1. TiSi2 [Cmcm], Ti vacancy: r2SCAN + dilute-defect thermodynamics with r2SCAN vibrations (remark: this method missed its lab check on diffusion in compounds) log10 of the equilibrium concentration per lattice site at 400 °C (stoichiometric crystal) -6.8, log10 of the equilibrium concentration per lattice site at 400 °C (0.2 at.% excess Si) -2.5, log10 of the equilibrium concentration per lattice site at 400 °C (0.2 at.% excess Ti) -15.3
2. AlRe₂ [I4/mmm], Re monovacancy: r2SCAN + dilute-defect thermodynamics with r2SCAN vibrations (remark: this method missed its lab check on diffusion in compounds) log10 of the equilibrium concentration per lattice site at 400 °C (stoichiometric crystal) -18.8, log10 of the equilibrium concentration per lattice site at 400 °C (0.2 at.% excess Al) -16.3, log10 of the equilibrium concentration per lattice site at 400 °C (0.2 at.% excess Re) -21.2
3. Ni₃Si [Pm3̄m], native Ni interstitial, two Ni atoms sharing one Ni site, pair axis roughly ∥ ⟨100⟩: RPBE + dilute-defect thermodynamics with r2SCAN vibrations (remark: not checked against measurements; uses lower magnetic states in which it wasn't relaxed) log10 of the equilibrium concentration per lattice site at 400 °C (stoichiometric crystal) -19.5, log10 of the equilibrium concentration per lattice site at 400 °C (0.2 at.% excess Ni) -18.4, log10 of the equilibrium concentration per lattice site at 400 °C (0.2 at.% excess Si) -20.7
4. CaSi₂ [R3̄m], antisite Si on the Ca sublattice: RPBE + dilute-defect thermodynamics with r2SCAN vibrations (remark: not checked against measurements) log10 of the equilibrium concentration per lattice site at 400 °C (stoichiometric crystal) -10.4, log10 of the equilibrium concentration per lattice site at 400 °C (0.2 at.% excess Ca) -19.8, log10 of the equilibrium concentration per lattice site at 400 °C (0.2 at.% excess Si) -5.7
5. AlRu [Pm3̄m], Ru monovacancy: r2SCAN + dilute-defect thermodynamics with r2SCAN vibrations (remark: this method missed its lab check on diffusion in compounds; uses lower magnetic states in which it wasn't relaxed) log10 of the equilibrium concentration per lattice site at 400 °C (stoichiometric crystal) -10.9, log10 of the equilibrium concentration per lattice site at 400 °C (0.2 at.% excess Al) -8.9, log10 of the equilibrium concentration per lattice site at 400 °C (0.2 at.% excess Ru) -12.8
6. AlCu [C2/m], Cu monovacancy, mult. 4, site sym. m, lowest such form obtained, beta = 125°: r2SCAN + dilute-defect thermodynamics with r2SCAN vibrations (remark: this method missed its lab check on diffusion in compounds) log10 of the equilibrium concentration per lattice site at 400 °C (stoichiometric crystal) -3.7, log10 of the equilibrium concentration per lattice site at 400 °C (0.2 at.% excess Al) -3.1, log10 of the equilibrium concentration per lattice site at 400 °C (0.2 at.% excess Cu) -4.2
7. Al₃Y [P6₃/mmc], Al monovacancy: r2SCAN + dilute-defect thermodynamics with r2SCAN vibrations (remark: this method missed its lab check on diffusion in compounds) log10 of the equilibrium concentration per lattice site at 400 °C (stoichiometric crystal) -11.2, log10 of the equilibrium concentration per lattice site at 400 °C (0.2 at.% excess Al) -13.4, log10 of the equilibrium concentration per lattice site at 400 °C (0.2 at.% excess Y) -6.9
8. RuSi [Pm3̄m], antisite Si on the Ru sublattice: r2SCAN + dilute-defect thermodynamics with r2SCAN vibrations (remark: not checked against measurements) log10 of the equilibrium concentration per lattice site at 400 °C (stoichiometric crystal) -19.7, log10 of the equilibrium concentration per lattice site at 400 °C (0.2 at.% excess Ru) -20.5, log10 of the equilibrium concentration per lattice site at 400 °C (0.2 at.% excess Si) -18.8
9. Pd₂Si [P6̄2m], Si monovacancy, 1-fold Wyckoff position with -62m site symmetry: RPBE + dilute-defect thermodynamics with r2SCAN vibrations (remark: the same calculation in r2SCAN missed its lab check on diffusion in compounds; the vibrations may not be converged with the k-points; the crystal distorts easily, so it may depend on the cell; may be far off, as the crystal is nearly unstable) log10 of the equilibrium concentration per lattice site at 400 °C (stoichiometric crystal) -12.2, log10 of the equilibrium concentration per lattice site at 400 °C (0.2 at.% excess Pd) -7.0, log10 of the equilibrium concentration per lattice site at 400 °C (0.2 at.% excess Si) -18.3
10. W5Si3 [I4/mcm], interstitial Si, in an open site, not as a dumbbell, lowest such form found: RPBE + dilute-defect thermodynamics with r2SCAN vibrations (remark: not checked against measurements) log10 of the equilibrium concentration per lattice site at 400 °C (stoichiometric crystal) -33.9, log10 of the equilibrium concentration per lattice site at 400 °C (0.2 at.% excess Si) -31.8, log10 of the equilibrium concentration per lattice site at 400 °C (0.2 at.% excess W) -34.7
11. SiZr [Cmcm], native Zr interstitial, in an interstitial hole (non-split), lowest formation energy among the sites found: RPBE + dilute-defect thermodynamics with r2SCAN vibrations (remark: not checked against measurements) log10 of the equilibrium concentration per lattice site at 400 °C (stoichiometric crystal) -60.7, log10 of the equilibrium concentration per lattice site at 400 °C (0.2 at.% excess Si) -69.1, log10 of the equilibrium concentration per lattice site at 400 °C (0.2 at.% excess Zr) -47.9
12. Rh [Fm3̄m], lattice vacancy: r2SCAN + dilute-defect thermodynamics with r2SCAN vibrations (remark: this method missed its lab check on diffusion in compounds, but not in pure metals) log10 of the equilibrium concentration per lattice site at 400 °C -12.5